Calculated properties

Mn2Te3 in P63/mcm, hexagonal, (10-11) facet, d_slab = 6.1 Å; HSE06; net magnetic moment 1.60 μB per atom